{"formula": "PbTe₃", "sg": "No. 123", "case": "Bᵢ", "xc": "r2SCAN+rVV10", "interstitial boron binding energy [eV]": -1.19, "relaxation volume of one B interstitial [Å^3]": 74.7, "total magnetic moment of the cell with one extra B atom relative to the pristine cell [μB]": 0.00}
{"formula": "BaMg₈Al₄", "sg": "No. 139", "case": "Bᵢ", "xc": "r2SCAN", "interstitial boron binding energy [eV]": -1.41, "relaxation volume of one B interstitial [Å^3]": 6.9, "total magnetic moment of the cell with one extra B atom relative to the pristine cell [μB]": 0.00}
{"formula": "NiAs-type aluminum monophosphide", "case": "Bᵢ", "xc": "r2SCAN", "interstitial boron binding energy [eV]": -1.02, "relaxation volume of one B interstitial [Å^3]": 14.6, "total magnetic moment of the cell with one extra B atom relative to the pristine cell [μB]": 0.00}